With r2SCAN, we obtain for the calcium zirconium nickel arsenide CaZrNi₂As₂ in P6₃/mmc, no. 194 an electrical resistivity at 300 K of 36 μΩ·cm.

With r2SCAN+U, we obtain for CoTiF6 in R-3 a square root of the per-axis mean-square displacement (MSD) of Co at 0 K of 0.043 angstrom, a square root of the per-axis mean-square displacement (MSD) of Ti at 0 K of 0.040 angstrom and a square root of the per-axis mean-square displacement (MSD) of F at 0 K of 0.066 angstrom.

Calculations on the molybdenum manganese phosphide MoMn₂P₁₂ in C2/c, no. 15 with r2SCAN yield a convex hull distance ΔE_hull of 11 meV per atom, an E_coh of 3.87 eV/atom and a crystallographic density Dx of 4.42 g/cm³.

With r2SCAN, we obtain for intermetallic PrCu₄Al₈ in I4/mmm, no. 139 a highest phonon energy ħω_max of 46 meV.

With r2SCAN+rVV10, we obtain for Ge₂TeSe in R3m, no. 160 (temp. 300 K) a median speed of heat-carrying phonons along the lowest-κ direction of 0.87 km/s and a τ_median of heat carriers along the axis of smallest κ of 14 ps.

Calculations on electrons in Ba(ClO₄)₂ in Fddd, no. 70 with HSE06+SOC yield a peak τ-scaled power factor σS²/τ at 300 K of 15 ×10¹⁰ W/(m K² s), a peak τ-scaled power factor σS²/τ at 600 K of 26 ×10¹⁰ W/(m K² s) and a peak τ-scaled power factor σS²/τ at 900 K of 31 ×10¹⁰ W/(m K² s).

With r2SCAN, we obtain for the cobalt aluminum chromium sulfide CoAlCr₄S₈ in F4̄3m, no. 216 (remark: without LO-TO splitting) a top zone-centre optical mode of 428 cm^-1.

Calculations on PN2H in P212121 with r2SCAN (remark: without LO-TO splitting) yield a top zone-centre optical mode of 3419 cm^-1.

Calculations on α-SrCr₂O₄ (temp. 600 K) with r2SCAN+U yield a median speed of heat-carrying phonons along the lowest-κ direction of 2.7 km/s and a τ_median of heat carriers along the axis of smallest κ of 6.0 ps.

With r2SCAN+rVV10, we obtain for intermetallic Sr₂MgBi₂ in Cmc2₁, no. 36 a Bi rms displacement from equilibrium along a, ⟨u_a²⟩^(1/2), at 298 K of 0.097 angstrom, a Bi rms displacement from equilibrium along b, ⟨u_b²⟩^(1/2), at 298 K of 0.114 angstrom and an rms displacement of Bi along c at 298 K of 0.145 angstrom.

Calculations on spinel MnCr₂S₄ (temp. 300 K) with r2SCAN yield a phononic part of the thermal conductivity of 18 W/m·K, a κ_lat without phonon-isotope scattering of 18 W/m·K, a phonon thermal conductivity κph in grains of size 100 nm of 8.1 W/m·K, a lattice thermal diffusivity of 9.2 mm²/s, a volumetric heat capacity at constant volume of 1.98 MJ/(m³ K) and a heat-capacity-weighted anharmonic linewidth-to-frequency ratio in percent of 0.57.

With r2SCAN and r2SCAN+rVV10, we obtain for CaLa2Se4 in I-42d (remark: signs depend on the cell's orientation) a Pockels coefficient r41 of -0.80 pm/V and a Pockels coefficient r63 of -0.77 pm/V.

Calculations on La₂Ti₂SiO₉ in C2/m, no. 12 with r2SCAN (remark: without LO-TO splitting) yield a top zone-centre optical mode of 1041 cm^-1.

With r2SCAN, we obtain for 15R-SiC in R3m, no. 160 an average linear thermal expansion coefficient at 300 K of 2.4 ppm/K, a linear thermal expansivity α averaged over the range 300–1000 K of 4.2 ppm/K, a direction-averaged linear thermal expansivity at 300 K from a full quasi-harmonic calculation of 2.4 ppm/K, a thermodynamic Gruneisen parameter (300 K) of 0.75, a (∂P/∂T)_V at 300 K of 1.6 MPa/K and a zero-point volume expansion of 0.80 % of volume. Measurements on SiC (phase not stated) find a linear thermal expansion coefficient of 4 10⁻⁶/K (filament) and a Grüneisen parameter of 0.76 (high-temperature value, thermal expansion).

With r2SCAN+U, we obtain for CaMnSiO4 in Pnma a frequency of the highest phonon mode of 1017 cm^-1, a highest zone-centre LO frequency of 1017 cm^-1, a centroid of the phonon DOS of 407 cm^-1, a Debye temperature from the mean lattice vibrational frequency of 781 K, a largest frequency gap in the phonon band structure of 230 cm^-1 and a phonon zero-point energy EZP of 75.7 meV per atom.

Calculations on the hafnium zirconium nickel antimonide Hf₂ZrNi₄Sb₄ in I4̄2m, no. 121 with r2SCAN yield a vibrational frequency with the highest IR intensity of 221 cm^-1, an intensity of the strongest infrared line of 809 km/mol, a total infrared absorption intensity of 2414 km/mol and an ωLO,max of 258 cm^-1.

Calculations on holes in alpha-Ge₃N₄ with HSE06+SOC yield a S at carrier concentration 1e+18 cm⁻³ and T = 300 K of 662 μV K⁻¹, a S at carrier concentration 1e+19 cm⁻³ and T = 300 K of 464 μV K⁻¹, a S at carrier concentration 1e+20 cm⁻³ and T = 300 K of 264 μV K⁻¹ and a S at carrier concentration 1e+21 cm⁻³ and T = 300 K of 52 μV K⁻¹.

Calculations on BaCuScTe3 in Cmcm with HSE06+SOC yield an undoped thermopower at 300 K with ∇T along c of 584 μV K⁻¹, an undoped thermopower at 600 K with ∇T along c of 319 μV K⁻¹ and an undoped thermopower at 900 K with ∇T along c of 248 μV K⁻¹.

With HSE06, we obtain for the Pb 4f7/2 core level of PbSe2 in I4/mcm (remark: The crystal has few states at the Fermi level, so the lifted electron may raise that level in the supercell, and the energy with it. In r2SCAN such crystals' lines lay up to 0.8 eV above those with the electron taken out) a BE relative to EF of 136.75 eV.

With r2SCAN, we obtain for TeO₃ in R3̄c, no. 167 a slope of Eg(T) at T = 300 K of -0.77 meV/K, a zero-point renormalisation (ZPR) of Eg of -480 meV, an Eg(300 K) − Eg(static lattice) of -601 meV, a change in band gap from 0 to 300 K of -121 meV and an average electronic permittivity εel of 4.50.

Calculations on the manganese niobium oxide Mn₄Nb₂O₉ in P3̄c1, no. 165 (temp. 600 K) with r2SCAN+U yield a phonon frequency below which 50% of the heat is carried of 64 cm^-1 and a phonon frequency below which 90% of the heat is carried of 179 cm^-1.

With r2SCAN+rVV10 and r2SCAN, we obtain for TeSe in P1, no. 1 a largest squared electromechanical coupling factor for thickness-shear vibration of 39.9 %, a largest effective transverse piezoelectric coefficient of a clamped film of 1.32 C/m2 and a highest figure of merit for piezoelectric energy harvesting of 7.9 GPa.

Calculations on Cu3TaTe3Se in R3m with r2SCAN+rVV10 yield a formation enthalpy of -0.4 eV/atom.

Calculations on the calcium aluminum phosphide Ca₅Al₂P₆ in Pbam, no. 55 with r2SCAN+SOC (remark: The undoped crystal's own electrons and holes change the coefficient by 10 μV/K or more up to 10¹⁹ per cm³ at 900 K, and the second set's often at heavier doping and lower temperature too. Those values hang on the gap, and on giving electrons and holes the same relaxation time. r2SCAN usually makes a gap too narrow. HSE06 gives these bands a gap of 1.19 eV) yield a σ/τ (undoped, 600 K) of 0.0046 ×10¹⁸ per Ω m s and a σ/τ (undoped, 900 K) of 0.095 ×10¹⁸ per Ω m s.